First-principles data

Compound & Method & Remark & Result \\
\hline
crystalline Zr$_{3}$ScN$_{4}$/amorphous ZrO$_{2}$ interface, with 2 O/nm² at the interface & r2SCAN & a learned potential made the glass; this method failed its lab check & effective work function (EWF) 3.622 eV \\
largely disordered CdNi/amorphous ZrO$_{2}$ interface, with 4.5 O/nm² at the interface & r2SCAN & a learned potential made the glass; this method failed its lab check & effective work function (EWF) 4.774 eV \\
largely disordered HfRu/amorphous HfSiO$_{4}$ interface, with 4.5 O/nm² at the interface & r2SCAN & a learned potential made the glass; this method failed its lab check & effective work function (EWF) 4.279 eV \\
Pd$_{3}$Co/amorphous SiO$_{2}$ interface & r2SCAN & a learned potential made the glass & effective work function (EWF) 4.634 eV; vacuum WF of the gate electrode with the dielectric removed 4.853 eV; unrelaxed interfacial separation energy per unit area 0.348 J/m² \\
Co/amorphous HfSiO$_{4}$ interface & r2SCAN & a learned potential made the glass; this method failed a lab check: effective work function on HfO₂ & effective work function (EWF) 4.469 eV \\
largely disordered AlIr on amorphous Al2O3 with 4.5 O/nm² between them & r2SCAN & a learned potential made the glass; this method failed its lab check & effective work function (EWF) 4.813 eV \\
crystalline Mo3Rh on amorphous HfO2 & r2SCAN & a learned potential made the glass; this method failed its lab check & effective work function (EWF) 3.968 eV \\
crystalline NbZr/amorphous HfO$_{2}$ interface, with 4.5 O/nm² at the interface & r2SCAN & a learned potential made the glass; this method failed its lab check & effective work function (EWF) 3.655 eV \\
crystalline W$_{3}$HfC$_{4}$/amorphous HfSiO$_{4}$ interface, with 2 O/nm² at the interface & r2SCAN & a learned potential made the glass; this method failed its lab check & effective work function (EWF) 5.185 eV \\
crystalline Ag$_{3}$Pt/amorphous HfSiO$_{4}$ interface, with 2 O/nm² at the interface & r2SCAN & a learned potential made the glass; this method failed its lab check & effective work function (EWF) 5.958 eV \\
Y$_{3}$Al/amorphous SiO$_{2}$ interface & r2SCAN & a learned potential made the glass & effective work function (EWF) 3.489 eV; vacuum WF of the gate electrode with the dielectric removed 2.901 eV \\
crystalline NbAlN2 on amorphous ZrO2 with 7 O/nm² between them & r2SCAN & a learned potential made the glass; this method failed its lab check & effective work function (EWF) 4.585 eV \\
crystalline Cr/amorphous Al$_{2}$O$_{3}$ interface & r2SCAN & a learned potential made the glass; this method failed its lab check & effective work function (EWF) 4.060 eV \\
Os$_{3}$Ta/amorphous ZrO$_{2}$ interface & r2SCAN & a learned potential made the glass; this method failed a lab check: effective work function on HfO₂ & effective work function (EWF) 4.266 eV \\
Ba$_{3}$Ru/amorphous Al$_{2}$O$_{3}$ interface & r2SCAN & a learned potential made the glass; this method failed a lab check: effective work function on HfO₂ & effective work function (EWF) 3.268 eV \\
La3Nb on amorphous ZrO2 & r2SCAN & a learned potential made the glass; this method failed a lab check: effective work function on HfO₂ & effective work function (EWF) 3.616 eV \\